DFT results

Compound  Case  Functional  Remark  Result
N(CH3)2 transfer from adsorbed Al(N(CH3)2) to the Al-terminated NiAl(100) surface leaving an adsorbed Al atom  -  rev-vdW-DF2  this method puts whole depositions too far uphill  reaction energy (each species adsorbed separately) -0.43 eV
Si2N2O with an amorphous structure  reaction Si-N + H2S → Si-SH + H-N of one molecule with one Si-N bond, average of 3 typical bonds  r2SCAN+rVV10  this method missed its lab check on reaction energies; a learned potential made the glass; many such bonds gave no path; at some sites the attacked bond doesn't fully break  reaction energy (from the free gas and the empty glass, negative if favourable) 2.69 eV
the reaction N2H4* → NH2NH* + H* on Ir(211) precovered with 9.1 NH per nm²  1.09 nm² cell  rev-vdW-DF2  not checked against measurements; the layer rearranges into a higher form than its reference, and a lower one may exist  reaction energy (each species adsorbed separately) 0.39 eV
reaction Pt(MeCp)(CH3)3* → Pt(cyclo[C(CH2)CHCHCHCH])(CH3)3* + H* on Pt(111)  -  rev-vdW-DF2  this method puts whole depositions too far uphill; an adsorbate's ring lies on the surface, and has nearly left its metal  reaction energy (each species adsorbed separately) -1.36 eV
the reaction TiI4* + H* → TiI3* + HI* on Si/Ti-terminated Ti5Si3(0001)  -  rev-vdW-DF2  this method puts whole depositions too far uphill; the program warned about an electronic state  reaction energy (each species adsorbed separately) 1.26 eV
CH3CH2I* → CH2CH2I* + H* on Mo(110) already carrying 2.9 × 10¹⁴ (CH3)3CN/cm²  lateral cell area: 1.75 nm²  RPBE//rev-vdW-DF2  not checked against measurements; an adsorbed state may be short-lived  reaction energy (each species adsorbed separately) 0.01 eV
reaction HCl* → Cl* + H* on Si-terminated PtSi(011) (axes b < a < c) precovered with 6.3 Cl per nm²  lateral cell area: 1.58 nm²  optB88-vdW//rev-vdW-DF2  not checked against measurements; the layer rearranges into a higher form than its reference, and a lower one may exist; the surface itself rearranges  reaction energy (each species adsorbed separately) -0.11 eV
CH3OH* + F* → CH3O* + HF* over Rh(111) at an F precoverage of 9.9 per nm²  lateral cell area: 1.01 nm²  optB88-vdW//rev-vdW-DF2  not checked against measurements; an adsorbed state may be short-lived  reaction energy (each species adsorbed separately) -0.48 eV